We ran r²SCAN on TmPd2Si (space group Pnma) and found that its shear modulus is 56 GPa and its Young's modulus is 148 GPa.
We ran r2SCAN+U+rVV10 on MgMn$_{2}$SnO$_{6}$ (space group R3, no. 146) and found that its shear modulus is 79 GPa and its Young's modulus is 206 GPa.
We ran PBEsol on ZrNb$_{5}$C$_{5}$ (space group C2/m, no. 12) and found that its shear modulus is 171 GPa and its Young's modulus is 422 GPa.
When CsCl-type RhGa is calculated with r2SCAN+rVV10, the shear modulus is 81 GPa and the Young's modulus is 216 GPa.
We ran PBEsol on CrB-type HfAl and found that its shear modulus is 78 GPa and its Young's modulus is 193 GPa.
When Lu$_{2}$ReIr$_{3}$ (space group P6$_{3}$/mmc, no. 194) is calculated with r²SCAN, the shear modulus is 94 GPa and the Young's modulus is 247 GPa.
We ran r²SCAN on ErPd5Si (space group P4/mmm) and found that its shear modulus is 63 GPa and its Young's modulus is 168 GPa.
When Ni$_{7}$PdS$_{16}$ (space group R$\bar{3}$, no. 148) is calculated with r²SCAN, the shear modulus is 66 GPa and the Young's modulus is 160 GPa.
We ran r2SCAN+rVV10 on BaPd2Ga (space group Pnma) and found that its shear modulus is 23 GPa and its Young's modulus is 61 GPa.
When K$_{2}$Zn$_{5}$As$_{4}$ (space group Cmcm, no. 63) is calculated with r2SCAN+rVV10, the shear modulus is 30 GPa and the Young's modulus is 75 GPa.
We ran r2SCAN+rVV10 on Sr2NdBiO6 (space group P21/c) and found that its shear modulus is 61 GPa and its Young's modulus is 157 GPa.
When Sr3In8Sn3 (space group Cm) is calculated with r2SCAN+rVV10, the shear modulus is 11 GPa and the Young's modulus is 30 GPa.
When MnCoSn$_{4}$ (space group I422, no. 97) is calculated with r²SCAN, the shear modulus is 55 GPa and the Young's modulus is 132 GPa.
When Nb36Ga17C18P (space group P-6m2) is calculated with r²SCAN, the shear modulus is 109 GPa and the Young's modulus is 275 GPa.
We ran r2SCAN+rVV10 on PbMgF6 (space group R-3) and found that its shear modulus is 28 GPa and its Young's modulus is 66 GPa.
When CoCu$_{3}$Al$_{4}$ (space group Im$\bar{3}$m, no. 229) is calculated with r²SCAN, the shear modulus is 67 GPa and the Young's modulus is 176 GPa.
We ran r²SCAN on YAg (space group Pm-3m) and found that its shear modulus is 30 GPa and its Young's modulus is 80 GPa.
When Cu$_{2}$MgGeSe$_{2}$S$_{2}$ (space group C2, no. 5) is calculated with r²SCAN, the shear modulus is 28 GPa and the Young's modulus is 73 GPa.
We ran r²SCAN on Y3Ni2Ga9 (space group Immm) and found that its shear modulus is 64 GPa and its Young's modulus is 157 GPa.
We ran r2SCAN+U on Ca3AgV4(PO4)8 (space group C2/m) and found that its shear modulus is 51 GPa and its Young's modulus is 126 GPa.
We ran r2SCAN+rVV10 on Cs2NiFe(CN)6 (space group Fm-3m) and found that its shear modulus is 20 GPa and its Young's modulus is 56 GPa.
When KPrSiSe$_{4}$ (space group P2$_{1}$, no. 4) is calculated with r²SCAN, the shear modulus is 13 GPa and the Young's modulus is 31 GPa.
We ran r²SCAN on Pd$_{5}$Pt$_{5}$Al$_{2}$ (space group C2/m, no. 12) and found that its shear modulus is 65 GPa and its Young's modulus is 176 GPa.
When CuIn$_{5}$Te$_{8}$ (space group C2, no. 5) is calculated with r²SCAN, the shear modulus is 15 GPa and the Young's modulus is 39 GPa.
We ran r²SCAN on W$_{3}$Be$_{2}$B$_{2}$ (space group Immm, no. 71) and found that its shear modulus is 226 GPa and its Young's modulus is 542 GPa.
When Mg$_{2}$CdSe$_{3}$ (space group C2/c, no. 15) is calculated with r2SCAN+rVV10, the shear modulus is 42 GPa and the Young's modulus is 105 GPa.
When La$_{2}$Pd$_{2}$O$_{7}$ (space group Fd$\bar{3}$m, no. 227) is calculated with r²SCAN, the shear modulus is 78 GPa and the Young's modulus is 203 GPa.
When BiPt$_{2}$O$_{4}$ (space group I4$_{1}$/a, no. 88) is calculated with r²SCAN, the shear modulus is 49 GPa and the Young's modulus is 135 GPa.
We ran r²SCAN on Ir2ZnB2 (space group I4/mmm) and found that its shear modulus is 124 GPa and its Young's modulus is 318 GPa.
We ran r2SCAN+rVV10 on TiTc2Sb (space group Fm-3m) and found that its shear modulus is 112 GPa and its Young's modulus is 289 GPa.
We ran r²SCAN on ZrPd7As2 (space group I4/mmm) and found that its shear modulus is 44 GPa and its Young's modulus is 120 GPa.
When defect chalcopyrite HgIn$_{2}$Te$_{4}$ is calculated with r²SCAN, the shear modulus is 14 GPa and the Young's modulus is 36 GPa.